Within r2SCAN, tetragonal KCsTeBr$_{4}$I$_{2}$ (I$\bar{4}$m2) is found to have an electron effective mass of 0.38 electron masses.
RaP2O6 (P-31m) was studied in PBEsol, where its electron effective mass equals 0.48 electron masses.
Within PBEsol, trigonal Ba$_{2}$H$_{2}$O$_{2}$ClBr (P3m1) is found to have an electron effective mass of 0.39 electron masses.
Within PBEsol+U, orthorhombic Ba$_{2}$CdO$_{3}$ (barium cadmium oxide) (Immm) (remark: doubtful) is found to have an electron effective mass of 0.58 electron masses.
trigonal ordered LiNbSe$_{1.5}$S$_{0.5}$ (P3m1) was studied in MS2, where its electron effective mass equals 0.55 electron masses.
tetragonal ordered Cs$_{0.8}$K$_{0.2}$F (I4) was studied in PBEsol, where its electron effective mass equals 0.42 electron masses.
tetragonal CsRbPdH$_{4}$ (cesium rubidium palladium hydride) (P$\bar{4}$n2) was studied in r2SCAN, where its electron effective mass equals 1.06 electron masses.
Within HSE06, K2I3Br (C2/m) is found to have an electron effective mass of 0.71 electron masses.
Within r2SCAN, CsLuInF7 (Amm2) is found to have an electron effective mass of 0.60 electron masses.
K3Ca2F7 (I4/mmm) was studied in MS0, where its electron effective mass equals 0.59 electron masses.
Within LDA, monoclinic ordered CuAlS$_{0.5}$Te$_{1.5}$ (C2) is found to have an electron effective mass of 0.14 electron masses.
Within r2SCAN, rhombohedral SrTiF$_{6}$ (strontium titanium fluoride) (R$\bar{3}$) (remark: doubtful) is found to have an electron effective mass of 5.64 electron masses.